Computed values

compound	symmetry	system	theory	result
CrP4	C2/c	-	DFT (r2SCAN)	mean density of states in a window of roughly ±0.4 eV centred on EF 0.225 states/eV per atom
IrNi3Se8	P-3m1	-	r²SCAN+D3(BJ)	mean density of states in a window of roughly ±0.4 eV centred on EF 0.392 states/eV per atom
HfSnO4	Pmmm	neutral Hf vacancy (site 2 of 2), 24-atom cell, from the pure elements	DFT (PBEsol)	E_form 17.77 eV
In6N2AsPSb2	Cm	-	HSEsol	mean density of states in a window of roughly ±0.4 eV centred on EF 0.131 states/eV per atom; ΔH_mix relative to In3NAsSb (P3m1) and In3NPSb (P3m1) 0.374 meV atom⁻¹